DFT results

Calculations on PH3 adsorbate on the (101) surface of α-cristobalite SiO2 bearing 2.4 Me3SiO– and 2.4 OH groups per nm² (coverage 0.61 per nm², intact) with ωB97M-V//r²SCAN+rVV10 (remark: not checked against measurements; one of several forms of this termination) yield an adsorption energy (negative if bound) of -0.37 eV.
Calculations on ZrCl4 on Si(111) terminated by one Cl atom per surface Si atom (coverage 0.87 per nm², intact) with RPBE-D3//r²SCAN+rVV10 (remark: not checked against measurements) yield an adsorption energy (negative if bound) of -0.31 eV.